hybrid DFT (HSE06) predicts that the (110) surface of CoPtNi3 (space group I4mm) (5.5 Å film) has an electronic density of states near the Fermi level (within about 0.2 eV) of 0.282 states/eV per atom, a spin polarisation in the vicinity of the Fermi level of -13.93 % and a maximum local spin moment of 2.340 Bohr magnetons.
hybrid DFT (HSE06) gives the (110) surface plane of Ir2TaZr (space group P4/mmm) (10.5 Å thin film) an electronic density of states near the Fermi level (within about 0.2 eV) of 0.742 states/eV per atom.
PBEsol+SOC gives the (110) surface of Co4Ni3 (space group Immm) (4.0 Å film) an electronic density of states near the Fermi level (within about 0.2 eV) of 1.193 states/eV per atom, a maximum local spin moment of 1.771 Bohr magnetons and a maximum absolute site-resolved orbital moment m_orb of 0.086 Bohr magnetons.
DFT (PBEsol) gives Ir2GdSi2 (space group I4/mmm) (remark: not the ground state) an electronic density of states near the Fermi level (within about 0.2 eV) of 0.362 states/eV per atom, a spin polarisation in the vicinity of the Fermi level of -1.40 % and a maximum local spin moment of 6.984 Bohr magnetons.
WC predicts that the (110) surface plane of In2YBa (space group P4/mmm) (13.8 Å thin film) has an electronic density of states near the Fermi level (within about 0.2 eV) of 0.804 states/eV per atom.
HISS gives a (111) slab of GaMg3 (around 12 angstroms thick, outermost gallium swapped out for indium) (remark: doubtful) an electronic density of states near the Fermi level (within about 0.2 eV) of 0.287 states/eV per atom.
DFT (PBEsol) gives the (010) surface plane of In3Ni7 (space group C2/m) (7.6 Å thin film) an electronic density of states near the Fermi level (within about 0.2 eV) of 1.069 states/eV per atom.
DFT (LDA) gives the (010) surface of RhNi3Si2 (space group Pmc21) (20.7 Å film) an electronic density of states near the Fermi level (within about 0.2 eV) of 0.306 states/eV per atom.
DFT (PBEsol) predicts that the (001) surface plane of AlPd4 (space group P2_13) (13.2 Å thin film) has an electronic density of states near the Fermi level (within about 0.2 eV) of 0.612 states/eV per atom.
hybrid DFT (HSE06) gives the (101) surface of Hf2Rh2Au (space group P4/mbm) (10.3 Å film) (remark: doubtful) an electronic density of states near the Fermi level (within about 0.2 eV) of 0.471 states/eV per atom.
HSE03 gives the (11-20) surface plane of Pd2MgSr (space group R-3m) (6.8 Å thin film) an electronic density of states near the Fermi level (within about 0.2 eV) of 0.418 states/eV per atom.
BEEF-vdW predicts that the (11-20) surface of Au3Cu (space group R-3m) (8.5 Å film) has an electronic density of states near the Fermi level (within about 0.2 eV) of 0.320 states/eV per atom.
DFT (r2SCAN) predicts that the (11-20) surface plane of Mo2NbTiN4 (space group P-6m2) (4.3 Å thin film) has an electronic density of states near the Fermi level (within about 0.2 eV) of 0.688 states/eV per atom.
DFT (r2SCAN) gives the (001) surface plane of InCo2Y (space group Pmma) (21.2 Å thin film) an electronic density of states near the Fermi level (within about 0.2 eV) of 0.630 states/eV per atom, a spin polarisation in the vicinity of the Fermi level of -15.23 % and a maximum local spin moment of 1.907 Bohr magnetons.
DFT (PBEsol) gives the (110) surface plane of Cu4Pd5V (space group P4/mmm) (8.5 Å thin film) an electronic density of states near the Fermi level (within about 0.2 eV) of 0.622 states/eV per atom, a spin polarisation in the vicinity of the Fermi level of 26.99 % and a maximum local spin moment of 1.672 Bohr magnetons.
r2SCAN+D3(BJ)-ATM predicts that the (100) surface plane of W5Nb4 (space group I4/mmm) (9.6 Å thin film) (remark: doubtful) has an electronic density of states near the Fermi level (within about 0.2 eV) of 0.880 states/eV per atom.